Compound; Symmetry; Case; Functional; Remark; Result
wurtzite ZnO, clean (10-10) surface; -; ordered monolayer of the phosphonic acid C11H23O3P (R-PO(OH)2 → RPO3H* + H*, R = undec-10-enyl, H* on a surface anion); r²SCAN+rVV10 on rev-vdW-DF2 geometries; "not checked against measurements; a small difference, which magnifies errors; at one density or more, a proton has passed between the heads, so the equation gives their average form"; ΔE per added molecule (2.98 → 3.98 molecules/nm², ΔE < 0 favorable) -3.0 eV
a-In–Ga–Zn–O with cation ratio In:Ga:Zn = 2:1:3; -; O atom (bonded to 2 In and 1 Zn at 1.93 to 2.14 Å), quenched sample no. 3, free of defects; r²SCAN; "such values missed their lab check; a learned potential made the glass"; "¹⁷O quadrupolar coupling constant C_Q 4.57 MHz; quadrupolar asymmetry parameter η_Q 0.53"
dinickel silicide (Ni2Si); Pnma, No. 62; point defect Hf_Ni, lowest of the nonequivalent sites, elemental-reference or zero-vacancy-energy bounds for the rich limits, equilibrium with other compounds disregarded; RPBE on r²SCAN geometries; not checked against measurements; "defect formation energy of dissolved Hf, Ni-rich chemical potentials, bulk Hf reference 0.71 eV; defect formation energy of dissolved Hf, Si-rich chemical potentials, bulk Hf reference -0.06 eV"
amorphous InGaZnO4 surface model (OH coverage = 6.9 nm⁻²); -; "band of the In-O stretch of OH bonded to Ga and In (mixed with the Ga-O stretch of OH bonded to Ga and In; one mode per cell) at the reacting site before the step O-H* + O-AlMe2* → (O)2AlMe* + CH4 (earlier: AlMe3 monomer binds at O-H and loses Me as CH4), lateral cell size 1.2 nm²"; rev-vdW-DF2; "such values missed their lab check in r2SCAN+rVV10; one small patch, and a learned potential made the glass; less sure, as it couples to atoms that were held"; harmonic frequency ω 443 cm^-1
non-crystalline In-Ga oxide of metal composition In:Ga = 1:1; -; "O atom (bonded to 1 In and 2 Ga; 3.46 Å from the defect) at an O vacancy with one H 2.1 Å away (charge -1; as H on metal; the missing O was bonded to 1 In and 2 Ga; the metals nearest to the vacant site are Ga at 1.4 Å, In at 1.7 Å, Ga at 2.5 Å, Ga at 3.4 Å and Ga at 3.4 Å)"; LAK on r²SCAN geometries; "such values missed their lab check; a learned potential made the glass; the structure isn't a minimum in HSE06; metals trap two of the electrons, and in HSE06 such forms are almost never as stable as charge +1"; ¹⁷O quadrupolar coupling constant C_Q 5.91 MHz
reaction Ti(N(CH3)2)2Cl2* → Ti(CH3NCH2)(N(CH3)2)Cl2* + H* on Al-terminated Al3Ti(110) precovered with 5.0 C2H5 per nm²; -; simulation cell of 1.4 nm² in the surface plane; r²SCAN+rVV10//rev-vdW-DF2; "the same calculation in rev-vdW-DF2 missed its lab check on clean surfaces' barriers; the barrier may be too high, as the path starts above the reactants' lowest state; the program warned about an electronic state; the layer rearranges into a higher form than its reference, and a lower one may exist"; "energy barrier for the surface reaction from the adsorbed initial state 2.11 eV; apparent activation energy relative to the gas-phase reactant 1.56 eV"
hydroxylated (010) surface of β-Ga2O3 with OH densities of 5.8 nm⁻² (terminal) and 5.8 nm⁻² (bridging); -; "surface Ga atom (bonded to 4 O, and to N of the adsorbate; 1.9 Å below the adsorbate-free surface's top heavy atom) beside the adsorbed product of the step OH* + NH3 → NH2* + H2O, at a coverage of 0.73/nm²"; PBEsol ΔSCF on r²SCAN+rVV10 geometries; "its lab check passed, but had no case like this; the product may have lower forms"; Ga 2p3/2 core-level shift with respect to the substrate line 0.05 eV
zinc-blende GaAs; F-43m; As on Ga's site next to Be on Ga's site, charge 0, spin 1/2, about Cs symmetry, nucleus: As with 3 Ga at 2.48 to 2.49 Å and 1 As at 2.52 Å, 4.13 Å from the atom with the most spin, mean of 2 alike; PBEsol on HSE06 geometries; "the isotropic part lacks core polarization; in a test radical the isotropic part was over 25% off the all-electron value"; "isotropic part of the ⁷⁵As hyperfine interaction 86.2 MHz; b(⁷⁵As) (anisotropic hf term, A∥ = a + 2b) 37.9 MHz"
a free-standing (101) film of 6 cation layers cut from tetragonal (P42/nmc) HfO2; -; indexed on a 3.6 × 3.6 × 5.2 Å cell, with 2 H2O taken up on each face, doped with 1 La for Hf and 1 interstitial H per 45 Å² cell, dopants in the middle layers; one-shot HSE06 on r²SCAN+rVV10 orbitals and geometries; "not checked against measurements; sensitive to the arrangement of H; the k-mesh can miss a band edge"; "E_vac − E_VBM at the face with the higher vacuum level before doping 7.71 eV; surface ionization energy, face with the lower undoped-film vacuum level 6.85 eV; E_A at the face with the higher vacuum level prior to doping 2.50 eV; EA on the side with the lower vacuum level before dopant incorporation 1.65 eV; calculated electronic band gap (counting any surface states) 5.2 eV"
Ru(chd)(CO)3 adsorbed on Ru(10-15); -; chd: 1,3-cyclohexadiene; detailed balance with unit sticking on rev-vdW-DF2; "this method missed its lab check on binding energies; some starts fell apart, so it may be short-lived"; "log₁₀ of the desorption rate coefficient in s⁻¹ at 200 °C -27.5; log₁₀ of the desorption rate coefficient in s⁻¹ at 300 °C -19.3; log₁₀ of the desorption rate coefficient in s⁻¹ at 400 °C -13.6"
ordered Mg0.5Zn0.5Se; P-4m2, No. 115; point defect Pt_Mg, alloy with an ordered atomic arrangement; HSE; -; "zero-phonon line energy E_ZPL for capture of a hole by the defect with charge -1 1.91 eV; Franck–Condon shift for hole capture at charge -1 0.84 eV; mean phonon energy ħω for hole capture at q = -1 16 meV; lower bound on the Huang–Rhys factor S for hole capture in charge state -1 52.7; classical barrier height E_b for nonradiative h⁺ capture at q = -1 0.34 eV; free-to-bound emission peak (radiative hole capture, initial q = -1) 1.07 eV"
fluorinated bixbyite In2O3(111), with 3.4 F per nm²; -; reaction In(tfac)* + 2 F* → In vacancy + InF2(tfac)(g) (tfac = trifluoroacetylacetonate) at a top In atom (originally bonded to 3 O and 3 F), 1.78 nm² cell; rev-vdW-DF2//r²SCAN+rVV10; "not checked against measurements; a state may be metastable"; E_des of the etch product 4.90 eV
4-atom Re nanocluster on a bare rutile TiO2(110) support; -; lowest-energy isomer identified, without surface reaction; HSE06+D3(BJ)//r²SCAN+rVV10; "the same calculation in r2SCAN+rVV10 missed its lab check; rests on an intact structure that is metastable against reacting with the surface; the program warned about an electronic state; depends on the slab's thickness"; "cluster binding energy per atom vs. separated adatoms on the surface (positive = bound) 2.57 eV; mean adsorption energy per atom relative to free atoms (positive = exothermic) 4.44 eV; splitting energy into 2-atom + 2-atom adsorbed clusters 2.53 eV"
Ti2CN; I41/amd, No. 141; lithium diffusion via vacancies, ordered-alloy cell, substitutional defect at Ti as a complex with a Ti monovacancy; r²SCAN; not checked against measurements; solute–vacancy binding energy (positive = attractive) -0.12 eV
fluorinated α-Al2O3(1-102), with 8.2 terminal F and 8.2 bridging F per nm²; -; recoil ejection of O from the surface, kick along the outward normal to the O atom, which has 4 O-Al bonds to the surface and lies 2.41 Å below the highest atom, 1.22 nm² cell at 0 K; RPBE on r²SCAN geometries; not checked against measurements; vertical dissociation energy for removing a neutral oxygen atom at fixed geometry 9.41 eV
MgZn3Se4; P-43m; Sr on Zn's site, an ordered alloy, in the growth that favours it most, with chemical potentials relative to the elements of -3.01 eV for Sr and 0 eV for Zn; r²SCAN with HSE06 band edges; "not converged with the cell's size; the defect may not keep this charge in a larger cell; not checked against measurements"; formation energy at the VBM for charge state +1 1.90 eV